Simulation summary

* Sc3Hf in P-6m2: PET-OMAD-S (machine-learned potential) volume 23 Å³ per atom
* W2NiLi2O8 in P-1, biaxially strained by -1.5% in the (010) plane: HSE06 magnetic moment 0.2 μB per atom
* LaOBiS2, two-dimensional structure, in-plane ε_xx = ε_yy = +1%: HSE06@PBE computed band gap 1.3 eV
* 2D layered cesium antimony iodide, (0001) plane strained biaxially by +2.4%, remaining dimensions unchanged: PBE computed smallest direct gap 1.621 eV
* ZrH4 in Cmcm: LDA (remark: doubtful: it includes the strain energy of another functional's geometry) formation energy -0.3 eV per atom
* NbCrPbBaO6 in F-43m: PBE electron effective mass 0.62 electron masses
* TiMo3S8 in P-6m2, -1% biaxial strain in the (0001) plane: rev-vdW-DF2 energy relative to the unstrained cell 2.920 meV/atom, mean in-plane stress, positive in tension -2.641 GPa
* Sn3Ge3Si2 in P3m1, biaxially strained by +0.5% in the (11-20) plane: GFN1-xTB (tight binding) energy relative to the unstrained cell 0.451 meV/atom, mean in-plane stress, positive in tension 0.530 GPa
* AuSrSi3 in I4mm, (001) plane strained biaxially by +2.25%, remaining dimensions unchanged: PBEsol mean distance to the nearest neighbour 2.683 Å, shortest distance from Si to its first shell of neighbours 2.528 Å, longest distance from Si to its first shell of neighbours 2.556 Å
* LuYMgGe2 in Cmmm: PBEsol formation energy -0.8 eV per atom
* VAsBr, two-dimensional structure: PBE (remark: doubtful: the smearing may have much effect on the result) magnetic moment 0.3 μB per atom
* BiHgK2F6 in Fm-3m: revTPSS density of states at the Fermi level 0.320 states/eV per atom
* hexagonal close-packed osmium, +2% [11-20] uniaxial strain, lateral dimensions fixed: PET-OMat-S (machine-learned potential) lowest optical phonon at the zone centre (negative if imaginary) 156.8 cm⁻¹
* Cd2MgPAs in P3m1, under uniaxial strain of +2.4% in the [11-20] direction: PBE volume 22 Å³ per atom
* lithium bromide in I4/mmm, lattice parameters set to LiCl values: rev-vdW-DF2 mean distance to the nearest neighbour 2.514 Å, mean distance from the Br site to its 5 nearest neighbours 2.528 Å
* SnZnBeGeP4 in I-4: LDA electron effective mass 0.42 electron masses
* Sc2CdTe4 in I-4: r2SCAN density 4.512 g/cm³, mean distance to the nearest neighbour 2.808 Å, lattice constant a 6.408 Å, lattice constant c 12.77 Å, mean distance from the Te site to its 3 nearest neighbours 2.819 Å
* Ni4GeSi3 in R3: PBEsol lattice constant a 6.360 Å, lattice constant c 7.897 Å, density 7.053 g/cm³, mean distance to the nearest neighbour 2.360 Å
* CuCd in P4mm: PET-OMAD-S (machine-learned potential) formation energy 0.0 eV per atom
* ZrHfCl8 in P2: PBE+D3(BJ) computed band gap 3.6 eV
* AlCd in R-3m: PBEsol volume 19 Å³ per atom
* NbHfSeSTe2, two-dimensional structure, uniaxially strained in-plane by +2.4%, normal to a shortest lattice vector: LDA work function 5.0 eV
* α-GeTe in R3m, +1.6% biaxial strain in the (11-20) plane: CHGNet 0.3.0 (machine-learned potential) (remark: doubtful; without LO-TO splitting) highest zone-center phonon 56 cm⁻¹; vs expt.: unstrained GeTe (rhombohedral, R3m): highest zone-centre phonon 140 cm⁻¹ (A1 mode, Raman)
* CuCdSSe in P3m1, under 4 GPa pressure: r2SCAN density of states within about 0.2 eV of the Fermi level 0.577 states/eV per atom, mean Fermi velocity 3.706 10⁵ m/s